We ran transition-state theory on rev-vdW-DF2//r²SCAN+rVV10 on the reaction Hf(NMe2)4 → C8H23HfN4* + H* (by C-H scission; Hf(NMe2)4 = tetrakis(dimethylamido)hafnium) at a full inhibitor layer of hexanethiol (bound by HexSH → C6H13S* + ½ H2; 5.7 per nm²) on clean (0001) facet of Ru (10 Pa gas pressure, 1.57 nm² cell) (remark: not checked against measurements; from a constrained structure, not a true saddle; the final products' energy is unknown; with estimated vibrations) and found that its log10 of the net rate per site in s⁻¹ at 150 °C, ignoring competing reactions is -93.8, its log10 of the net rate per site in s⁻¹ at 250 °C, ignoring competing reactions is -77.1 and its log10 of the net rate per site in s⁻¹ at 350 °C, ignoring competing reactions is -65.8.
When adsorption system of NH3 on hydroxylated In2O3(111) (bixbyite), 3.4 bridging OH nm^-2 (molecular adsorbate, areal density 0.56 nm⁻²) is calculated with rev-vdW-DF2//r²SCAN+rVV10 (remark: not checked against measurements), the adsorption energy, defined as E(adsorbate/surface) − E(surface) − E(free adsorbate) is -0.99 eV.
When Si at the Σ5 (210)[001] symmetric tilt grain boundary in fcc Cu (substitutional (Cu replaced), solute loading 7.0 atoms per nm²) is calculated with LAK + Landauer transport (remark: the same calculation in r2SCAN missed its lab check on pure metals' clean boundaries; the solute changed the boundary's structure; may not be converged), the added area-specific resistance vs. the undoped boundary is 0.27 fΩ m², the specific resistance is 0.415 fΩ m², the electron reflection coefficient R (mean) is 32.3 % and the G/A (Landauer) is 0.7798 ×10¹⁵ S/m².
We ran r2SCAN meta-GGA on L21 Cu2ZrIn (after r2SCAN structural relaxation) and found that its mean Fermi velocity v_F is 7.30 ×10⁵ m/s.
We ran r2SCAN meta-GGA on a Ga atom (bonded to 4 O; 2.32 Å from the defect) at interstitial H (charge +1; as a hydroxyl; nearest metals Ga at 2.3 Å, Zn at 2.4 Å, Zn at 2.5 Å, Ga at 2.6 Å and Zn at 3.2 Å) in a-InGaZnO4 cooled at a rate of 3 × 10¹² K/s (remark: such values missed their lab check; a learned potential made the glass) and found that its quadrupole interaction constant C_Q of the ⁷¹Ga nucleus is 11.1 MHz and its η_Q is 0.86.
When the Sn vacancy in cassiterite (SnO2) (charge -3, spin 1/2, about C1 symmetry, nucleus: Sn with 6 O at 1.93 to 2.12 Å, 2.1 Å from the atom with the most spin) is calculated with DD-PBE0 on HSE06 geometries (remark: the isotropic part lacks core polarization), the a_iso(¹¹⁹Sn) is 155 MHz and the anisotropic ¹¹⁹Sn hyperfine coupling constant b (A∥ = a + 2b) is 5.99 MHz.
When H2S adsorbed on the clean m-ZrO2(-111) surface (molecular adsorbate, areal density 0.75 nm⁻²) is calculated with r²SCAN+rVV10 (remark: at best metastable, as a reacted form is lower in r2SCAN+rVV10), the shortest S_ads–Zr_surf bond distance is 2.85 angstrom, the minimum H-bond length, adsorbate S-H···O (H···acceptor distance) is 1.84 angstrom and the largest S-H bond length change upon adsorption is 0.042 angstrom.
We ran PBE0-D3(BJ)//ωB97X-D3(BJ) on the gas-phase dissociative ionization e⁻ + CH2=NH → H2CN + H⁺ + 2 e⁻ (parent molecule: methanimine) and found that its 0 K thermochemical threshold energy is 17.21 eV.
When the gas-phase ion-pair dissociation e⁻ + HfCl(OH)2 → Hf(OH)2⁺ + Cl⁻ + e⁻ is calculated with ωB97M-V//ωB97X-D3(BJ) (remark: not checked against measurements), the 0 K thermochemical threshold energy is 8.11 eV.
We ran RPBE//r²SCAN+rVV10 on the reaction RuCp2 → C10H9Ru* + H* (by C-H scission, with further changes of bonds; RuCp2 = bis(cyclopentadienyl)ruthenium) on bare C54-TiSi2(001) (1.57 nm² cell) (remark: r2SCAN+rVV10 missed its lab check on barriers; a higher saddle may lie on the way; includes a rearrangement of the surface; other bonds change too; the adsorbed molecule has a nearly broken bond; the slab has a lower form) and found that its surface reaction barrier starting from the adsorbed state is 0.36 eV.
We ran r²SCAN-D4//ωB97X-D3(BJ) on gaseous ZrCl4(NHMe2) (name: tetrachloro(dimethylamine)zirconium) (remark: not checked against measurements) and found that its vertical ionization energy is 10.06 eV, its adiabatic ionization energy (cation is a weakly bound complex of fragments) is 8.58 eV, its electron affinity (vertical) is 0.64 eV, its electron affinity (adiabatic) is 1.10 eV and its anion VDE is 1.40 eV.
We ran HSE06 on r²SCAN geometries on a Ga atom (bonded to 4 O; 2.69 Å from the defect) at interstitial H (charge +1; as a hydroxyl; nearest metals Ga at 2.4 Å, Ga at 2.4 Å, Zn at 2.4 Å, Ga at 2.7 Å and Zn at 2.9 Å) in amorphous phase of In-Ga-Zn-O with 1:2:1 cation stoichiometry (remark: such values missed their lab check; a learned potential made the glass) and found that its quadrupole interaction constant C_Q of the ⁷¹Ga nucleus is -7.1 MHz.
When PH3(ads) on CoSi2(110) with Co/Si termination is calculated with r²SCAN+rVV10//rev-vdW-DF2 (remark: the same calculation in rev-vdW-DF2 missed its lab check), the energy of adsorption (negative = exothermic) is -1.53 eV.
We ran transition-state theory on HSE06-D3(BJ)//r²SCAN+rVV10 on the reaction N-H* + Ru(EtCp)2 → N-Ru(EtCp)* + EtCpH (Ru(EtCp)2 = bis(ethylcyclopentadienyl)ruthenium) at a full inhibitor layer of butyltrihydroxysilane (bound by Si(nBu)(OH)3 + NH2* → SiC4H11O3* + NH3; 3.4 per nm²), less one molecule per cell, on amorphous Si3N4 with 4.3 NH2 and 4.3 NH per nm² (1.16 nm² cell, gas at 10 Pa) (remark: not checked against measurements; an unconfirmed saddle; its edge-sharing tetrahedra may be unusually reactive; one patch of a glass that a learned potential made; the reference layer relaxed to a lower form; the separated products may be too high; the slab has a lower form; with estimated vibrations) and found that its log10 of the net rate per site in s⁻¹ at 150 °C, ignoring competing reactions is -32.1, its log10 of the net rate per site in s⁻¹ at 250 °C, ignoring competing reactions is -26.0 and its log10 of the net rate per site in s⁻¹ at 350 °C, ignoring competing reactions is -22.0.
We ran ωB97M-V//ωB97X-D3(BJ) on the YH2⁻ + H dissociation channel of electron attachment to an isolated YH3 molecule (remark: not checked against measurements) and found that its 0 K thermochemical threshold energy is 2.30 eV.
When the gas-phase reaction ZnMeBr → ZnMe + Br is calculated with a collision-limit estimate on r²SCAN-D4//PBE0-D3(BJ) (remark: not checked against measurements), the log10 of an upper bound on the high-pressure rate constant in s⁻¹ at 200 °C is -27.6, the log10 of an upper bound on the high-pressure rate constant in s⁻¹ at 300 °C is -19.9 and the log10 of an upper bound on the high-pressure rate constant in s⁻¹ at 400 °C is -14.5.
When Lu5Sn3 [P63/mcm] (r2SCAN structure) is calculated with r²SCAN+SOC + Boltzmann transport with a constant mean free path (remark: not checked against measurements), the transverse orbital magnetoresistance ratio averaged over three axes for field times mean free path of 100 T nm is 3.0 %, the transverse orbital magnetoresistance ratio averaged over three axes for field times mean free path of 1000 T nm is 63 %, the three-axis-averaged longitudinal orbital magnetoresistance at Bλ = 100 T·nm is 1.3 % and the three-axis-averaged longitudinal orbital magnetoresistance at Bλ = 1000 T·nm is 21 %.
We ran PBE0-D3(BJ)//ωB97X-D3(BJ) on the reactant complex (RC) for HfCl4 + Si(O)(OSiH3)2 → Hf(OSiCl(OSiH3)2)Cl3 (gas phase) (singlet; second reactant: a molecular model of a silanone, which is an Si=O; surface modeled: silica) (remark: not checked against measurements) and found that its enthalpy at 298 K with respect to the infinitely separated reactants is -97.2 kJ/mol.
When substitutional Hf on the Al site at the (111) intrinsic stacking fault in cubic Al [Fm-3m] is calculated with PBEsol on rescaled r²SCAN geometries (VASP) (remark: not checked against measurements; the reference site may not be converged), the E_seg at the site nearest the fault plane, negative for binding is -0.140 eV.
We ran HSE06 at r²SCAN's lattice on a H–Y defect pair (H_i–Y_Sn) in alpha-SnO (charge 0, C4v symmetry, local vibrational mode: the highest of 2, mainly a stretch of Y-H) and found that its harmonic frequency ω is 1359 cm⁻¹.
When AlMe2Cl adsorbed on dried amorphous SiO2, with strained, exposed Si and 1.4 free OH per nm² (coverage 0.69 per nm², reacted: split into AlCH3Cl (on O) and CH3 (on Si), 1 Al-C bond opened) is calculated with RPBE-D3//r²SCAN+rVV10 (remark: the same calculation in r2SCAN+rVV10 missed its lab check; one small patch, and a learned potential made the glass; counts from the monomer, though the vapour can be largely dimers; the surface is metastable, as it has a lower form; other products may be lower), the reactive chemisorption energy, gas-phase reference (negative = exothermic) is -3.32 eV.
We ran r2SCAN meta-GGA on a Zn atom (bonded to 4 O; 3.81 Å from the defect) at an O vacancy (charge 0; the missing O was bonded to 1 Ga and 2 Zn; nearest metals Ga at 1.5 Å, Zn at 1.6 Å, Zn at 2.6 Å, Ga at 2.9 Å and Zn at 3.7 Å) in amorphous phase of In-Ga-Zn-O with 1:3:6 cation stoichiometry (remark: not checked against measurements; a learned potential made the glass; includes a lasting rearrangement of the glass; with the core hole its sign may differ) and found that its initial-state zinc 1s core-electron binding energy minus its mean value in the film without defects is -0.09 eV and its Zn 1s binding energy shift in the initial-state approximation, relative to the same atom without the defect is -0.47 eV.
We ran r²SCAN+rVV10 on a vacuum-separated HfO2 (111) slab containing 5 cation layers and constructed from the monoclinic structure (space group P21/c) (2 × (O → 2 F) per face per cell, cell area 49 Å²) (remark: not checked against measurements; the k-mesh can miss a band edge) and found that its average ionization potential of the two surfaces is 8.55 eV, its electron affinity averaged over both surfaces is 3.83 eV and its calculated bandgap (counting any surface states) is 4.73 eV.
We ran r2SCAN meta-GGA on near-interfacial V_O in an amorphous HfO2/InGaZnO4 bilayer, both layers amorphous (2.4 angstroms inside the InGaZnO4 (amorphous) from interface 1) (remark: one site in one model; one charge is only metastable; the glass itself may hold the carrier; includes a wider rearrangement of the stack; the same calculation in HSE06 missed its lab check) and found that its thermodynamic transition level ε(+1/0) relative to the valence band maximum of amorphous InGaZnO4 is 1.53 eV.
When the bond scission of adsorbed SiBrN(CH3)2 that gives N(CH3)2* and SiBr* on the Si-terminated (10-12) surface of NbSi2 is calculated with rev-vdW-DF2 (remark: this method missed its lab check), the forward barrier E_a,fwd, referenced to the adsorbed reactant is 0.41 eV.
When a random distribution of calcium vacancies in rhombohedral CaSi2 [R-3m] (concentration 18% on the calcium sublattice, 6.1 per 100 sites overall) is calculated with DFT (PBEsol), the RMS atomic displacement from lattice sites is 0.09 angstrom and the largest principal strain against the perfect crystal at equal volume (in any cell, uncertain by up to 2 points) is 1.2 %.
We ran ωB97M-V//ωB97X-D3(BJ) on the breakup of free NiCl2(AsH3)⁺ into the AsH3⁺ fragment ion and its neutral partner NiCl2 (remark: not checked against measurements) and found that its E_diss at 0 K is 1.02 eV.
We ran RPBE on r²SCAN+rVV10 geometries on one Ir atom on unsupported 1T-PtSe2 monolayer with one missing Pt atom (remark: not checked against measurements; a trap on the path costs more to leave; from below, a trap on the path costs more to leave; the highest hop lies on one face, not in the crossing; leaving the opening costs more) and found that its permeation barrier through the sheet from the upper side, relative to the adsorption site where the atom lands is 0.09 eV and its penetration barrier from below, relative to the landing site is 1.56 eV.
When the polar o-phase of Hf0.5Zr0.5O2 (Pca2₁) ((101) thin film under 0% epitaxial strain, equal biaxial, one Hf16Zr16O64 SQS supercell, single-domain, Cartesian 1 along the longest lattice vector of the polar cell, 3 along +P with fluorite as the zero of polarization) is calculated with r²SCAN+rVV10, the frozen-ion piezoelectric constant e33 is 0.64 C/m², the internal-strain part of the piezoelectric stress constant e33 is -2.16 C/m² and the C33 (clamped-ion) is 439 GPa.
When an O atom (bonded to 3 In; 2.58 Å from the defect) at an O vacancy holding one H (charge -1; as H on metal; the missing O was bonded to 3 In; nearest metals In at 1.5 Å, In at 2.1 Å, In at 2.4 Å, Zn at 2.4 Å and In at 3.6 Å) in a-InZnO (In:Zn = 2:1) is calculated with r2SCAN meta-GGA (remark: not checked against measurements; a learned potential made the glass; it may ionize in a larger cell; metals trap two of the electrons, and in HSE06 such forms are almost never as stable as charge +1; includes a lasting rearrangement of the glass; without the cell's charged background, about 0.2 eV higher per unit of positive charge; with the core hole its sign may differ), the initial-state oxygen 1s core-electron binding energy minus its mean value in the film without defects is 0.03 eV and the O 1s binding energy shift in the initial-state approximation, relative to the same atom without the defect is 0.36 eV.
When the reaction Ni(acac)* → Ni* + acac* on Si-terminated NiSi2(111) (acac: acetylacetonate) is calculated with rev-vdW-DF2 (remark: this method missed its lab check; the barrier may be far too high, as the path may not begin at the reactant's lowest pose; an earlier saddle may be higher), the forward barrier E_a,fwd, referenced to the adsorbed reactant is 0.74 eV.
When scandium-doped wurtzite GaN (41.7% of cation sites) (fully relaxed Ga28Sc20N48 supercell, one special quasi-random structure) is calculated with r²SCAN+rVV10, the average Z*_Born(Ga) for directions perpendicular to c is 2.74 e, the mean Z*_zz of Ga (z ∥ c) is 2.83 e, the average Z*_Born(Sc) for directions perpendicular to c is 3.04 e, the mean Z*_zz of Sc (z ∥ c) is 3.28 e, the average Z*_Born(N) for directions perpendicular to c is -2.87 e and the mean Z*_zz of N (z ∥ c) is -3.02 e.